Calculated properties

formula	symmetry	functional	result	observed
hexagonal diamond silicon	P6_3/mmc, no. 194	r2SCANh	theoretical minimum direct band gap 1.837 eV	Si (Fd-3m): smallest direct gap = 3.5 eV (298 K, at zone centre)
trigonal lithium aluminum disulfide (LiAlS2)	P-3m1, no. 164	r²SCAN	E_form -1.4 eV/atom	-